DFT results

Formula & Symmetry & System & Method & Remark & Result \\
\hline
F$_{3}$PS & Pmn2$_{1}$, No. 31 & - & SevenNet-0+D3(BJ) (machine-learned potential) & doubtful: it relaxed to a cell whose proportions differ from the given one's by over 8%; without LO-TO splitting & top zone-centre optical mode 891 cm⁻¹ \\
CdPt$_{5}$ & Cmmm, No. 65 & - & LAK & - & enthalpy of formation -0.18 eV atom⁻¹ \\
Co$_{5}$NbTi$_{4}$ & P4/mmm, No. 123 & -0.8% (100) biaxial strain & GGA-PBEsol & - & c lattice constant 15.33 angstrom; ρ 7.572 g cm⁻³; mean nearest-neighbour (NN) spacing 2.513 angstrom; min. Ti–1NN distance 2.446 angstrom; longest Ti bond length in the first coordination shell 2.537 angstrom; perpendicular strain ε$_{⊥}$ along the (100) normal 1.116 % \\
Rb2KCu3Bi2 & R-3m, no. 166 & - & r²SCAN & - & absorption edge at α = 10 μm⁻¹ 1.893 eV; optical reflectivity at a wavelength of 589 nm 38.95 %; n(589 nm) 4.032; extinction coefficient at 589 nm 1.046; n(193 nm) 1.043; extinction coefficient at 193 nm 1.532 \\
InAl3N3As & Cm & - & HSE & - & enthalpy of formation -0.62 eV atom⁻¹ \\
LiAg2TaSe4 & I-4 & -4.5% uniaxial strain along [100] & GLLB-SC & doubtful & hole effective mass m$_{h}$* harmonically averaged over directions 1.337 mₑ \\
PdPtNi4B2 & Amm2 & +0.8% biaxial strain in the (001) plane & r²SCAN+rVV10 & - & N(E) within ~0.2 eV of E$_{F}$ 0.641 states/eV per atom; strain energy per atom 1.199 meV atom⁻¹; mean biaxial stress (tension positive) 2.374 GPa \\
As$_{3}$Hg$_{4}$P$_{5}$ & P1, No. 1 & - & PET-OMat-S+D3(BJ) (machine-learned potential) & - & bulk modulus 53 GPa \\